crystal & space group & system & experiment & theory & remark & net magnetic moment [μB/atom] \\
\hline
CdCr$_{2}$GeO$_{6}$ & R3, rhombohedral & - & - & mTASK & - & 0.60 \\
α-nickel molybdate & - & (100) plane strained biaxially by +1.6% & - & PBEsol+SOC & - & 0.33 \\
PtPd3Ni4 & I4/mmm & -3% biaxial strain in the (001) plane & - & r²SCAN & - & 0.58 \\
SRO (SrRuO$_{3}$) & I4/mcm, tetragonal & under an applied pressure of 3 GPa & SrRuO3 (orthorhombic) at ambient pressure: saturation moment per atom 0.28 μB (low temperature) & LDA+SOC & - & 0.24 \\
CrFe$_{3}$N$_{4}$ & Pc, monoclinic & - & - & PBEsol & - & 0.10 \\
F$_{6}$KMnV & P312, trigonal & -3% biaxial strain parallel to (0001), zero out-of-plane strain & - & PBEsol & - & 0.78 \\
Mo3VTe8 & Pmm2 & - & - & rVV10 & - & 0.06 \\
Fe$_{4}$MnNi$_{3}$ & Pmmm, orthorhombic & - & - & PBEsol & doubtful & 0.99 \\
FePS$_{4}$ & C2/m, monoclinic & - & - & LDA & - & 0.16 \\
Cu2Sb-type MnAlGe & P4/nmm & - & saturation moment per atom 0.567 μB (Cu2Sb type) & r²SCAN & - & 0.79 \\
MnGa2 & I4/mmm & - & - & PBEsol & - & 0.32 \\
Co$_{2}$FePd & P3m1, trigonal & - & - & PBEsol & - & 1.58 \\